An In atom (bonded to 5 O; 2.63 Å from the defect) at an O vacancy (charge +2; the missing O was bonded to 2 In and 1 Ga; nearest metals Ga at 1.9 Å, In at 2.4 Å, In at 2.6 Å, Ga at 3.5 Å and Ga at 3.5 Å) in a-InGaZnO4 (cooling rate 270 K/ps) was studied in r2SCAN meta-GGA (remark: such values missed their lab check, which had only other elements; a learned potential made the glass), where its C_Q (e²qQ/h) of ¹¹⁵In equals 186 MHz and its electric field gradient asymmetry parameter equals 0.18.